LaZrIn2 (Pmmm) by DFT (r2SCAN) → μ_0M 0.034 T, spin polarisation at the Fermi level 9 %
Ge3Te4 (R-3m) by r²SCAN+rVV10 → average Bader charge of Ge 0.39 e, average Bader charge of Te -0.30 e
orthorhombic Au2 Cu3 Pt1 (Cmmm) by DFT (r2SCAN) → d_NN(Pt–Cu) 2.61 Å, d_NN(Cu–Au) 2.64 Å
rhombohedral Al1 Ba2 Pd1 Zn6 (R-3m) by DFT (r2SCAN) → Al 3p PDOS per atom integrated over occupied states 3.6, centroid of the occupied Al 3p PDOS (E_F = 0) -2.53 eV
VNiRuRh (Pmmm) by DFT (r2SCAN) → d_NN(Ni–Rh) 2.56 Å, d_NN(V–Ru) 2.56 Å
triclinic Ge1 O6 V2 (P-1) by r²SCAN+U shifted to the HSE06 gap → index of refraction at 589 nm along a principal axis tilted 16° from b 2.14, principal refractive index at 589 nm (axis inclined 30° to c) 2.30, 589 nm refractive index along an indicatrix axis inclined at 27° to a 2.80
monoclinic nickel selenate (NiSeO4) (C2/c) by r²SCAN+U shifted to the HSE06 gap → long-wavelength limit of the optical refractive index n_∞ 1.76, ε_∞ 3.12, real part of the complex refractive index at 589 nm 1.79, optical anisotropy Δn in the long-wavelength limit 0.114, Δn(589 nm) 0.119, Abbe no. 36
Sc2MnPtC (P4/mmm) by DFT (r2SCAN) → total magnetic moment per atom 0.0 μB per atom
CsCl-type VMn by DFT (r2SCAN) → average Bader charge of V 0.60 e, average Bader charge of Mn -0.60 e
monoclinic K2 S6 Sc2 Zr1 (C2/m) by r²SCAN+rVV10 → B/G 1.58, longitudinal speed of sound 5.47 km/s, shear wave velocity 3.21 km/s, mean sound velocity v_m 3.55 km/s, Debye temperature 365 K, theoretical minimum κ_L 0.79 W/m·K
Ca7Bi3N2 (Cmmm) by r²SCAN+rVV10 → bare conduction-electron plasma energy E_p 2.03 eV, lowest of the three principal unscreened plasma energies 1.51 eV, lowest plasmon energy ħω_pl 0.96 eV, extent of the optically clear region above the plasmon energy 0.00 eV, opaque-surface solar absorptance α_sol 70 %, light transmittance τ_v of a 10 nm layer 60 %
orthorhombic Ce1 P1 S1 (Pnma) by DFT (r2SCAN) → ρ_calc 5.04 g cm⁻³
monoclinic Sc3 Sn2 Zn4 (C2/m) by DFT (r2SCAN) → Sn 5p PDOS per atom integrated over occupied states 3.7, centroid of the occupied Sn 5p PDOS (E_F = 0) -2.96 eV
rhombohedral Li3 N3 Nb1 Sr1 (R-3) by DFT (r2SCAN) → d_NN(Nb–N) 1.92 Å, d_NN(Li–N) 2.01 Å, d_NN(Sr–N) 2.70 Å
orthorhombic Br5 Ce2 F2 (Cmmm) by r²SCAN+U → magnetic moment at the Ce site 0.55 Bohr magnetons
C10H14CuO4 (P21/c) by r²SCAN+rVV10 → magnetic moment at the Cu site 0.64 Bohr magnetons